First-principles data

Calculations on the (112̄0) face of MgScS₂ (R3̄m, #166) (3.6 Å film) with r2SCAN+rVV10 yield a γ_surf of 1.08 J/m². With PBEsol, we obtain for the (110) face of HfIr₂Zn (Fm3̄m, #225) (8.8 Å film) a work function of 4.59 eV. Calculations on the (11-20) surface of YbPt2B (P6222) (3.6 Å film) with HSE06 (remark: doubtful: it includes the strain energy of another functional's geometry) yield a γ_surf of 1.38 J/m². Calculations on a neutral C vacancy (next to 1 Nb, 1 Ta and 4 Ti) in Ti2TaNbC4 (I4/mmm) (32-atom cell) with rev-vdW-DF2 yield a density of states within about 0.4 eV of the Fermi energy of 0.316 states/eV per atom. Calculations on Y incorporated on the Zr sublattice in a sheet of ZrPtSSe₃ (1 in 6) with BLYP yield a calculated largest gap near EF of 0.648 eV and a calculated energy of the lowest unoccupied state relative to the highest occupied state of 0.000 eV. With r2SCAN, we obtain for Pt3Pd3GeSi2 (P3) a cell parameter a of 6.487 Å and a unit cell dimension c of 3.625 Å. Calculations on the (112̄0) face of Cu₂FeAlO₄ (P3̄m1, #164) (5.6 Å film) with HSE06 yield a total magnetic moment per atom of 0.62 Bohr magnetons per atom. Calculations on a neutral missing Ge atom in ScGeNbO₆ (P4₂nm, #102) (36-atom cell) with vdW-DF yield a net spin magnetization integrated over the cell of 2.001 μB and a max. atomic spin moment ms of 0.699 μB. With HSEsol, we obtain for the (001) face of K₅AuI₄ (I4/mmm, #139) (17.3 Å film) a calculated minimum direct band gap of 3.576 eV. Calculations on face-centered cubic Co with PBEsol+DMFT yield a max. long-lived d moment (PM state) of 0.738 μB and a largest instantaneous d-shell magnetic moment of 1.615 μB. Calculations on L12 Pt₃Ag (Pm3̄m, #221) with SG4 yield a density of states within about 0.4 eV of the Fermi energy of 0.869 states/eV per atom. Calculations on BaAs₃ (C2/m, #12) with PBEsol yield a density of states within about 0.4 eV of the Fermi energy of 0.157 states/eV per atom.